DFT results

low-temperature V3O5 / r²SCAN+DMFT at 600 K / share of one kind of magnetic ion in the states at the poorer edge of the gap by DMFT 46 %
Li3 Mn1 O6 Sb1 (space group C2) / PBEsol+DMFT at 600 K / share of one kind of magnetic ion in the states at the poorer edge of the gap by DMFT 68 %